Calculated properties

Compound, Symmetry, Case, Functional, ⟨q_Bader⟩ over 4 As atoms at 2.6 Å from the defect centre [e], ⟨q_Bader⟩ over 12 Ga atoms at 4.1 Å from the defect centre [e], "As Bader charge (one atom, 4.7 Å from the defect center) [e]"
zinc blende gallium arsenide, "F4̄3m, #216", "Hf incorporated on the Ga sublattice, q = +1", r2SCAN, -0.92, 0.67, -0.66